DFT results

* La7Ni16 (space group Fmm2): HSE06 hybrid DFT DOS within ~0.4 eV of E_F 0.392 states/eV per atom
* La2NiS(001) surface (space group Cmcm), 4.1-Å-thick slab: HSE06 hybrid DFT (remark: doubtful: it includes the strain energy of another functional's geometry) surface energy σ 0.97 J m⁻²
* Rb2MgCl2I2 (space group I4/mmm), (100) surface, 12.7 Å film: WC calculated min. direct gap 3.097 eV
* YbCu2Si2, (100) film, about 8 Å thick, with Ag for the outermost Cu: HSE06 hybrid DFT work function φ 4.28 eV
* RuNi2Cu2 (space group R-3m): MACE-MPA-0 (machine-learned potential) mean atomic volume 12.1 A^3/atom
* GeSi8C (space group Imm2), P on the Si site (P_{Si}) (site 5 of 8), 1 out of 40: r2SCAN meta-GGA DOS within ~0.4 eV of E_F 0.126 states/eV per atom
* ordered In0.5Ga0.5S0.5Se0.5 (space group P3m1): r2SCAN+D3(BJ) mean atomic volume 25.4 A^3/atom
* PdNi2S4 (space group I41/amd): MN12-SX DOS within ~0.4 eV of E_F 0.329 states/eV per atom
* AlB2PAs2 (space group Imm2), neutral B-on-As antisite defect (B_{As}), cell size N_atoms = 30: r2SCAN meta-GGA calculated largest energy gap near the Fermi level 0.770 eV, calculated highest occupied to lowest unoccupied eigenvalue gap 0.000 eV
* InGeS3 (space group C2/m): rVV10 (remark: doubtful) directionally averaged hole effective mass (harmonic mean) 0.596 m_e
* SnTe (space group Pnma), Al on the Sn site (Al_{Sn}), 1 out of 16: PET-MAD-S 1.6 (machine-learned potential) (remark: doubtful: it includes the strain energy of another functional's geometry) substitution energy 0.38 eV
* GaAl2As3 (space group Cmc21): GGA-PBEsol calculated E_gap 1.25 eV